First-principles data

Within r²SCAN+rVV10, Vac_Nb^× (8-fold site) in FeNb4Ta3 (P4/mmm) (32-atom host supercell) (remark: doubtful) is found to have a net spin moment of the cell of 3.058 μB. Vac_Cl^× (site 1 of 2) in Cl2HLa (R3m) (28-atom host supercell) was studied in r²SCAN+D3(BJ), where its net spin moment of the cell equals 1 μB and its largest spin moment on one atom equals 0.064 μB. Within MS-B86bl, P_Se (site 2 of 3) in ordered ReS0.5Se1.5 (P-1) (substitution level 1/18) is found to have a net spin moment of the cell of 0.998 μB and a largest spin moment on one atom of 0.264 μB. Within SOGGA, Al_Mo in CrMoO6V2 (R3) (substitution level 1/4) (remark: not the ground state; doubtful) is found to have a net spin moment of the cell of 19 μB and a largest spin moment on one atom of 2.649 μB. Vac_O^× (site 2 of 4) in Cu2H2NaO10Se2 (C2/m) (34-atom host supercell) was studied in DFT-PBEsol, where its net spin moment of the cell equals 1.999 μB and its largest spin moment on one atom equals 0.353 μB. Al substituting for Fe (site 2 of 6) in MnFe9CoPt (P4mm) (1 in 18) was studied in DFT-r2SCAN (remark: doubtful), where its net spin moment of the cell equals 58.54 μB. As substituting for S (site 4 of 5) in Hf2Sn2S5Se3 (P3m1) (1 in 15) was studied in r²SCAN+D3(BJ)-ATM (remark: doubtful: the moment doesn't fit the electron count, so bands are partly filled on this k-mesh), where its net spin moment of the cell equals 0.751 μB and its largest spin moment on one atom equals 0.126 μB. A neutral Se vacancy (5-fold site) in CaY2Se4 (P2/m) (28-atom cell) was studied in DFT-r2SCAN, where its net spin moment of the cell equals 0.000 μB and its largest spin moment on one atom equals 0.042 μB.